Simulation summary

C₁₂H₁₀Cl₂HgN₂O₄ [P-1], at 1 GPa by rVV10 -> average electron effective mass 3.69 m₀